First-principles data

Calculations on an O atom (bonded to 2 In and 2 Ga; 3.01 Å from the defect) at an O vacancy (charge 0; the missing O was bonded to 1 In, 1 Ga and 2 Zn; nearest metals Zn at 1.7 Å, Zn at 1.7 Å, Ga at 1.7 Å, In at 2.4 Å and In at 3.4 Å) in a-InGaZnO4 cooled at a rate of 270 × 10¹² K/s with DFT-r2SCAN (remark: such values missed their lab check; a learned potential made the glass; includes a lasting rearrangement of the glass) yield a C_Q(¹⁷O) of 2.13 MHz and an asymmetry parameter of the nuclear quadrupole interaction of 0.66.